Computed values

We ran PBE on the (010) surface of BiSeI (Pnma) (8.4 Å film) and found that its ⟨d$_{NN}$⟩ is 2.802 Å, its slab thickness between the outermost nuclei is 7.122 Å and its shortest nearest-neighbor distance is 2.665 Å. When the (110) facet of rock-salt lithium chloride (Fm-3m) (12.6 Å film) is calculated with WC (remark: doubtful: it includes the strain energy of another functional's geometry), the surface formation energy is 0.4 J/m². We ran HSE06 on the (110) facet of ScInN$_2$ (P4/mmm) (4.6 Å film) and found that its VBM depth below vacuum is 4.2 eV. We ran r²SCAN on HfMo$_2$Si$_6$ (C222) and found that its ΔE$_f$ is -0.4 eV/atom. When the (010) facet of Sr2PbO4-type cadmium orthostannate (5.0 Å film) is calculated with PBE+D3 (remark: doubtful: it includes the strain energy of another functional's geometry), the surface formation energy is 1.2 J/m². When Sr$_2$TiSnO$_6$ (I4/m) is calculated with PBEsol, the static relative permittivity is 31. We ran PBEsol on Sn substituting for As (site 3 of 4) in Ga5PAs4 (Cm) (1 in 12) and found that its cell length a is 6.903 Å, its cell length b is 3.989 Å, its lattice parameter c is 16.50 Å, its mean dopant-site bond length (CN = 4) is 2.562 Å and its change in average atomic volume is 1.670 %. When the (11-20) surface of Si3C (P3m1) (3.4 Å film) is calculated with PBEsol (remark: doubtful: the gap is so narrow that the bands may be crossed or inverted), the calculated min. direct gap is 0.141 eV. We ran rVV10 on Te$_{\mathrm{Se}}^{×}$ in NbWSe$_2$Te$_2$ (P-6m2) (24-atom cell) and found that its average outward displacement of the defect's nearest neighbors is 0.054 Å and its maximum atomic displacement in the host lattice is 0.083 Å. When Ga$_2$AlN$_3$ (Imm2) is calculated with PET-OMat-S (machine-learned potential), the ΔE$_f$ is -0.8 eV/atom. We ran r2SCAN+rVV10 on TiIrBr$_6$ (C2) and found that its max. atomic spin moment m$_s$ is 0.914 Bohr magnetons. We ran WC on the (110) facet of TaNbC$_2$ (P4/mmm) (8.9 Å film) and found that its density of electronic states g(E) within roughly 0.2 eV on either side of the Fermi level is 0.423 states/eV per atom.